{"formula": "nickeline (AsNi)", "case": "reaction: uptake_S", "xc": "the RPA on a reaction (on r2SCAN's orbitals)", "energy released on reaction with solid S (RPA) [eV per S atom]": 0.51}
{"formula": "tetragonal CuFePt2", "sg": "I4/mmm", "xc": "the RPA on a reaction (on r2SCAN's orbitals)", "energy released on reaction with solid S (RPA) [eV per S atom]": 0.59}
{"formula": "orthorhombic AsCo", "sg": "Pnma", "case": "reaction: uptake_S", "xc": "the RPA on a reaction (on r2SCAN's orbitals)", "energy released on reaction with solid S (RPA) [eV per S atom]": 0.99}
{"formula": "CoIn", "sg": "P6/mmm", "xc": "the RPA on a reaction (on r2SCAN's orbitals)", "energy released on reaction with solid S (RPA) [eV per S atom]": 1.56}
{"formula": "monoclinic Rh3Te8", "sg": "P2/m", "case": "reaction: uptake_S", "xc": "the RPA on a reaction (on r2SCAN's orbitals)", "energy released on reaction with solid S (RPA) [eV per S atom]": 0.10}